Compound, Symmetry, System, Theory, Remark, Result
TmCuGe, P63/mmc, dilute Sc solute, r2SCAN, it replaces Tm, enthalpy of solution at saturation 0.25 eV; ΔV -4.2 Å³ per solute atom
DyMoO4Cl, C2/m, "Dy vacancy, in the growth that favours it most", r2SCAN with HSE06 band edges, -, defect formation enthalpy with the Fermi energy at midgap 4.78 eV
wurtzite GaN, P6₃mc, Si_Ga-F_N complex, HSE06, -, binding energy of the complex for Fermi energy at the valence band edge (positive means attraction) -1.34 eV; binding energy of the complex for Fermi energy at mid-gap (positive means attraction) -1.34 eV; binding energy of the complex for Fermi energy at the conduction band edge (positive means attraction) -0.10 eV; binding energy of the complex for neutral pair from neutral constituents (positive means attraction) -0.10 eV
Cr2VTe4, C2/m, -, r2SCAN, -, d_NN(Cr–Te) 2.71 Å; d_NN(V–Te) 2.79 Å
AgGa₂AsSe₂, I4̄m2, O_As, r2SCAN+rVV10 with HSE06 band edges, -, E(-1/+1) - E_VBM 0.59 eV; E_CBM - E(-1/+1) 0.33 eV
PdSe, P42/m, "(121) surface, ending in Se over Se and Pd", r2SCAN, -, E_surf 0.73 J m-2
4H-SnS₂, -, "Cl_S, site 2a at 0 0 0.12, in the growth that favours it most", r2SCAN+rVV10 with HSE06 band edges, further charges may be stable, defect formation enthalpy with the Fermi energy at midgap -0.07 eV
ZrIn₃, I4/mmm, -, r2SCAN, -, E_form -0.34 eV per atom
TiVN₂(110), P4/mmm, "top layer TiVN₂, then TiVN₂", r2SCAN, -, outward relaxation of surface V atoms relative to the slab center -0.15 Å; outward relaxation of surface N atoms relative to the slab center 0.04 Å; outward relaxation of surface Ti atoms relative to the slab center -0.10 Å
KPO₂F₂(100), Pnma, "top layer half a layer of F, then K, from the bulk band edges", r2SCAN, -, E_vac − E_VBM 7.40 eV
Ge₃Si, P4̄m2, "V_Ge[0], site 1a at 0 0 0, Ge-rich", r2SCAN, -, E_form 3.16 eV
α-MgSO₄, -, "Cl_O, site 8g at 0.23 0.46 0.25", r2SCAN with HSE06 band edges, -, E(-1/0) - E_VBM 4.58 eV; E_CBM - E(-1/0) 3.21 eV